According to DFT-PBEsol, cubic zinc zirconium oxide (Zn6ZrO8) [Fm-3m] (remark: without LO-TO splitting) has an ω_max(Γ) of 622 cm-1.

At the DFT-PBEsol level, orthorhombic CaRuZn intermetallic [Imma] shows a ΔHf of -0.14 eV/atom.

According to DFT-r2SCAN, Ag2HgSnS4 [I-42m] has a reciprocal of the direction-averaged inverse hole effective mass of 0.178 m_0 and a highest Gamma-point phonon wavenumber of the calculated cell of 334.5 cm-1.

At the LDA (VWN) level, monoclinic vanadium tantalum germanide (VTaGe4) [C2/m] shows a near-Fermi-level density of states (DOS, window half-width ≈ 0.2 eV) of 0.363 states/eV per atom.

According to rVV10, monoclinic Sc6S2Se2Te5 [C2/m] has a reciprocal of the direction-averaged inverse hole effective mass of 0.298 m_0, a Hill-averaged shear modulus GH of 18.22 GPa, a polycrystalline Young's modulus (Hill) of 45.80 GPa and a Hill-averaged Poisson ratio of 0.257.

At the DFT-PBEsol level, tetragonal Rh3AuAl4 intermetallic [P4/mmm] shows a near-Fermi-level density of states (DOS, window half-width ≈ 0.2 eV) of 0.267 states/eV per atom, a Hill-averaged shear modulus GH of 79.28 GPa, a polycrystalline Young's modulus (Hill) of 208.6 GPa, an elastic modulus C11 of 301.8 GPa, an elastic modulus C12 of 132.3 GPa and an elastic modulus C13 of 149.7 GPa.

At the DFT (LDA) level, rhombohedral Ge2BiSbSe6 [R3] shows a volume of 25.4 Å3/atom.

At the PBEsol+U level, orthorhombic ordered Mg0.5Cd0.25Zn0.25Te0.25Se0.75 [Pmm2] shows an average electron effective mass of 0.14 m_0.

At the r2SCAN+SOC level, RhPtAl2 [Pmmm] shows a ΔHf of -1.06 eV/atom.

At the DFT-PBEsol level, KRbIn2As2O [Cm] shows an average electron effective mass of 0.13 m_0.

According to vdW-DF-cx, BaAu3 [R-3m] has a near-Fermi-level density of states (DOS, window half-width ≈ 0.2 eV) of 0.295 states/eV per atom.

According to DFT-PBEsol, Zr2ZnAl3 [P63/mmc] has a volume of 17.0 Å3/atom.